Simulation summary

When a neutral C atom on P's site in bare InP(001)(2×4) mixed-dimer surface (2.77 nm² simulation cell) is calculated with rev-vdW-DF2//r²SCAN+rVV10 (remark: r2SCAN+rVV10 missed its lab check; a carrier lies partly on the slab's underside), the segregation energy from the seventh atomic layer to the third atomic layer (negative if favourable) is -0.01 eV and the segregation energy from the seventh atomic layer to the fifth atomic layer (negative if favourable) is -0.07 eV.
When a neutral N atom on P's site in clean InP(001)-2×4 with mixed dimers (2.77 nm² cell) is calculated with HSE06-D3(BJ)//r²SCAN+rVV10 (remark: r2SCAN+rVV10 missed its lab check), the segregation energy from the seventh atomic layer to the third atomic layer (negative if favourable) is -0.27 eV and the segregation energy from the seventh atomic layer to the fifth atomic layer (negative if favourable) is -0.18 eV.